4H-SiC, complex formed by interstitial C and a P-for-C substitution, cubic-like C lattice site (k), N↑ − N↓ = 0 at charge +3 and 1 at charge +2 (moments in μB), local-minimum but not lowest-energy structure at charge +3 by r²SCAN (remark: it has rearranged away from the named sites; the pair isn't bound at some charges; one charge would lose its carrier to a band; such values missed their lab check) -> relaxation energy (charge +3, from the geometry of charge +2) 0.58 eV, relaxation energy (charge +2, from the geometry of charge +3) 0.70 eV